## Cs2Mg2KTlTe4 [Cm]
DFT-PBEsol results
remark: doubtful
me*: 0.40 mₑ

## Rb4F3Br [Pmmm], same cell size and shape as Cs4F3Br
SOGGA11 results
me*: 0.60 mₑ

## sodium thorium antimonide (Na2ThSb2) [P-3m1], +2.25% shear deformation between [1-100] and [11-20]
HISS results
remark: doubtful
me*: 0.56 mₑ

## ZrGe2O6 [P-31m]
DFT-PBEsol results
remark: doubtful
me*: 0.82 mₑ